DFT results

According to GGA-PBEsol, IrPtSn4 (P4/mmm) has an E_form of -0.42 eV per atom.
At the HSE level, ordered K0.5Rb1.5Al2As2O (P1) shows an E_form of -1.24 eV per atom.
At the GGA-PBEsol level, Ti2PtAl3 (P63/mmc) shows an E_form of -0.68 eV per atom.
According to GGA-PBEsol, intermetallic CaMgIn (P4/nmm) has an E_form of -0.35 eV per atom.
At the PET-OMat-S (machine-learned potential) level, ZnHfN2 (zinc hafnium nitride) (R-3m) shows an E_form of -0.98 eV per atom.
At the SevenNet-l3i5 (machine-learned potential) level, Ba8Ga3FeSe4 (barium gallium iron selenide) (Cm) shows an E_form of -1.08 eV per atom.
According to HSE, Ca3Hf2TaN6 (C2/m) (remark: doubtful: it includes the strain energy of another functional's geometry) has an E_form of -1.52 eV per atom.
According to WC, BiY4Te2S (Imma) (remark: doubtful: it includes the strain energy of another functional's geometry) has an E_form of -1.40 eV per atom.
At the HSE level, Mn2CoO6 (C2/m) (remark: not the ground state; doubtful: it includes the strain energy of another functional's geometry) shows an E_form of -1.33 eV per atom.
According to HSE, CaMg2S3 (calcium magnesium sulfide) (P-3m1) has an E_form of -1.81 eV per atom.
At the rVV10 level, MnFeS2 (manganese iron sulfide) (P-4m2) (remark: doubtful) shows an E_form of -0.58 eV per atom.
According to r²SCAN, KLi2Sb (potassium lithium antimonide) (Pmmn) has an E_form of -0.69 eV per atom.
According to SevenNet-0 (machine-learned potential), CaGa2As2O7 (R32) has an E_form of -1.86 eV per atom.
At the r²SCAN+rVV10 level, Sc4FeTe (scandium iron telluride) (C2/c) (remark: doubtful: it includes the strain energy of another functional's geometry) shows an E_form of -0.45 eV per atom.
At the r²SCAN level, intermetallic PdAu3Sn6 (P21/c) shows an E_form of -0.14 eV per atom.
According to HSE, intermetallic NiPd5Fe2 (I4/mmm) (remark: doubtful: it includes the strain energy of another functional's geometry) has an E_form of -0.31 eV per atom.
At the HSE level, VRu2Zn (P4/mmm) shows an E_form of -0.40 eV per atom.
According to r²SCAN, intermetallic Fe3Ni3Pt8In2 (Fmm2) has an E_form of -0.34 eV per atom.
At the r²SCAN level, Ba4GaTaO8 (barium gallium tantalum oxide) (Cmmm) shows an E_form of -2.98 eV per atom.
According to PET-OMAD-S (machine-learned potential), Zr2V3Ir (P63/mmc) has an E_form of -0.38 eV per atom.
According to TM, OsRuRh8 (P2/m) has an E_form of 0.02 eV per atom.
At the MACE-MPA-0 (machine-learned potential) level, 1T''-vanadium ditelluride (remark: doubtful: it includes the strain energy of another functional's geometry) shows an E_form of -0.34 eV per atom.
At the PET-OMAD-S (machine-learned potential) level, intermetallic MgGa (P-6m2) shows an E_form of -0.09 eV per atom. Experiment gives MgGa (I41/a) a formation enthalpy of -26 kJ/mol (referred to solid Mg and solid Ga).
According to DFT-LDA, Li3PTe2Se2 (Pc) (remark: doubtful: it includes the strain energy of another functional's geometry) has an E_form of -0.59 eV per atom.